First-principles data

- Cu3Al2InO6 [C2/m]: PBE+D3 m_e* 0.60 m0
- GaBP2 [P3m1], (11-20) surface, 7.1 Å film: HSE06@PBE valence band maximum below the vacuum level 5.56 eV